First-principles data

1. Si(100)-(2×1) with the dangling bond of every dimer atom saturated by one F, surface Si atom (bonded to F and 2 Si, and to C of the adsorbate; 1.4 Å below the adsorbate-free surface's top heavy atom) beside reacted hexafluorobutadiene (split into C4F5 (on Si) and F (on Si)), areal coverage of 0.85 per square nanometer: PBEsol ΔSCF on r²SCAN+rVV10 geometries (remark: its lab check passed, but had no case like this; other products may be lower) core-level Si 2p3/2 binding energy (from the vacuum level of the adsorbate-free surface, calibrated to one measured line) 107.01 eV, core-level Si 2p3/2 binding-energy shift (relative to the substrate's own line) 1.38 eV